We ran PBEsol+SOC on cubic MnIr2Sn (space group No. 225) (constrained to the MnIr2Ga lattice) and found that its density of states within about 0.2 eV of the Fermi level is 0.640 states/eV per atom, its largest spin moment on one atom is 3.541 μB and its largest orbital moment on one atom, in size is 0.048 μB.
We ran PET-MAD-S 1.6 (machine-learned potential) on AgAuTl2Te8 (space group P-1) and found that its bulk modulus is 21 GPa.
We ran PBEsol on YGe2 (space group C2/m) and found that its formation energy is -0.60 eV per atom.
When tetragonal GeS2 (space group No. 122) (-1% (100) biaxial strain) is calculated with PBEsol+D3(BJ), the hole mass (harmonic mean over directions) is 0.481 m_e, the energy relative to the unstrained cell is 1.027 meV/atom and the mean in-plane stress, positive in tension is -0.781 GPa.